compound  space group  functional  result
C10H6Cl6N2Zn  P-4b2  r2SCAN+rVV10  average Bader volume of Zn 10.0 Å^3; average Bader volume of C 9.4 Å^3; average Bader volume of N 12.5 Å^3; average Bader volume of H 5.3 Å^3; average Bader volume of Cl 28.9 Å^3
C1 Cl1 Eu1 O2  C2/m  DFT (r2SCAN)  average Bader volume of Eu 18.3 Å^3; average Bader volume of C 4.8 Å^3; average Bader volume of O 13.4 Å^3; average Bader volume of Cl 27.8 Å^3
SrLaNi2As2  P-3m1  DFT (r2SCAN)  average Bader volume of Sr 18.8 Å^3; average Bader volume of La 21.3 Å^3; average Bader volume of Ni 17.2 Å^3; average Bader volume of As 25.9 Å^3
Rb2IrTe3O12  C2/m  DFT (r2SCAN)  average Bader volume of Rb 27.1 Å^3; average Bader volume of Ir 12.2 Å^3; average Bader volume of Te 8.6 Å^3; average Bader volume of O 14.0 Å^3
Ba1 Ni1 Zn1  Pnma  DFT (r2SCAN)  average Bader volume of Ba 31.5 Å^3; average Bader volume of Ni 21.0 Å^3; average Bader volume of Zn 27.5 Å^3
Ta2Te2Se  C2/m  r2SCAN+rVV10  average Bader volume of Ta 15.7 Å^3; average Bader volume of Te 33.6 Å^3; average Bader volume of Se 27.5 Å^3
Cr1 F4 Ga1  C2/c  r2SCAN+U  average Bader volume of Ga 20.8 Å^3; average Bader volume of Cr 7.5 Å^3; average Bader volume of F 13.0 Å^3
Mg1 Rh1 Zn4  F-43m  DFT (r2SCAN)  average Bader volume of Mg 5.7 Å^3; average Bader volume of Rh 22.3 Å^3; average Bader volume of Zn 14.3 Å^3
Mn1 Pd3 Zn2  Cmmm  DFT (r2SCAN)  average Bader volume of Mn 11.2 Å^3; average Bader volume of Pd 17.1 Å^3; average Bader volume of Zn 11.4 Å^3
yttrium hexacyanocobaltate  P63/mmc  DFT (r2SCAN)  average Bader volume of Y 13.9 Å^3; average Bader volume of Co 7.7 Å^3; average Bader volume of C 10.4 Å^3; average Bader volume of N 21.8 Å^3
KZn(BH4)Cl2  P21/m  DFT (r2SCAN)  average Bader volume of K 22.5 Å^3; average Bader volume of Zn 12.4 Å^3; average Bader volume of B 4.1 Å^3; average Bader volume of H 11.5 Å^3; average Bader volume of Cl 32.8 Å^3
Mg3 Sr2 Zn1  R-3m  DFT (r2SCAN)  average Bader volume of Sr 23.7 Å^3; average Bader volume of Mg 27.8 Å^3; average Bader volume of Zn 42.8 Å^3
O11 P3 Ru1 Si1  R-3c  DFT (r2SCAN)  average Bader volume of Ru 12.1 Å^3; average Bader volume of Si 2.7 Å^3; average Bader volume of P 2.8 Å^3; average Bader volume of O 15.4 Å^3
V2Ni9Ga  P4/mmm  DFT (r2SCAN)  average Bader volume of V 9.0 Å^3; average Bader volume of Ni 11.3 Å^3; average Bader volume of Ga 11.2 Å^3
N3 Nb1 P1  Amm2  DFT (r2SCAN)  average Bader volume of Nb 12.2 Å^3; average Bader volume of P 3.7 Å^3; average Bader volume of N 16.7 Å^3
KCr3S5  C2/m  DFT (r2SCAN)  average Bader volume of K 21.3 Å^3; average Bader volume of Cr 9.6 Å^3; average Bader volume of S 24.5 Å^3
Br6 Ho1 Na1 Sr1  P-31c  r2SCAN+rVV10  average Bader volume of Na 10.1 Å^3; average Bader volume of Sr 19.4 Å^3; average Bader volume of Ho 15.4 Å^3; average Bader volume of Br 41.7 Å^3
Ba3 O9 Pu2 Sc1  P3m1  r2SCAN+U  average Bader volume of Ba 23.8 Å^3; average Bader volume of Sc 8.3 Å^3; average Bader volume of Pu 14.7 Å^3; average Bader volume of O 14.4 Å^3
TaV3Ru4  R-3m  DFT (r2SCAN)  average Bader volume of Ta 12.6 Å^3; average Bader volume of V 9.7 Å^3; average Bader volume of Ru 17.9 Å^3
Ga7 Sn1  I4/mmm  DFT (r2SCAN)  average Bader volume of Ga 18.7 Å^3; average Bader volume of Sn 23.7 Å^3
Ag2 Au1 Sn4  C2/m  DFT (r2SCAN)  average Bader volume of Ag 19.3 Å^3; average Bader volume of Au 24.6 Å^3; average Bader volume of Sn 25.2 Å^3
C4 Pd1 Ti6  Cmcm  DFT (r2SCAN)  average Bader volume of Ti 9.2 Å^3; average Bader volume of Pd 23.6 Å^3; average Bader volume of C 13.3 Å^3
In4 Pt1 Rh1 Sr2  Amm2  DFT (r2SCAN)  average Bader volume of Sr 19.6 Å^3; average Bader volume of Rh 24.8 Å^3; average Bader volume of Pt 27.9 Å^3; average Bader volume of In 25.8 Å^3
Ni3 Pt2  P-1  DFT (r2SCAN)  average Bader volume of Ni 10.4 Å^3; average Bader volume of Pt 16.2 Å^3
F5 Fr2 O1 Tl1 Zr1  I4mm  DFT (r2SCAN)  average Bader volume of Fr 40.0 Å^3; average Bader volume of Tl 28.3 Å^3; average Bader volume of Zr 10.1 Å^3; average Bader volume of O 18.2 Å^3; average Bader volume of F 16.4 Å^3
Ba2BN2F  Pnma  DFT (r2SCAN)  average Bader volume of Ba 25.7 Å^3; average Bader volume of B 3.9 Å^3; average Bader volume of N 22.8 Å^3; average Bader volume of F 16.3 Å^3
C10H8CaCuO11  C2/c  r2SCAN+rVV10  average Bader volume of Ca 11.8 Å^3; average Bader volume of Cu 10.0 Å^3; average Bader volume of H 3.1 Å^3; average Bader volume of C 8.2 Å^3; average Bader volume of O 17.1 Å^3
O6 Os2 Rb1  Fd-3m  DFT (r2SCAN)  average Bader volume of Rb 28.4 Å^3; average Bader volume of Os 10.2 Å^3; average Bader volume of O 13.4 Å^3
Au1 Pd1 Se4  C2/m  DFT (r2SCAN)  average Bader volume of Pd 16.0 Å^3; average Bader volume of Au 20.4 Å^3; average Bader volume of Se 22.3 Å^3
Ba3IrIn2  C2/c  DFT (r2SCAN)  average Bader volume of Ba 33.9 Å^3; average Bader volume of Ir 39.3 Å^3; average Bader volume of In 42.5 Å^3
La1 Pd2 Zn3  P6/mmm  DFT (r2SCAN)  average Bader volume of La 22.4 Å^3; average Bader volume of Pd 19.6 Å^3; average Bader volume of Zn 15.7 Å^3
Cr1 F6 In1 Pb1  P-31c  r2SCAN+U  average Bader volume of Pb 23.4 Å^3; average Bader volume of In 26.6 Å^3; average Bader volume of Cr 7.6 Å^3; average Bader volume of F 14.9 Å^3